## Mn3OF5 (C2/m)
HSE06 results
computed single-spin-channel band gap: 6.41 eV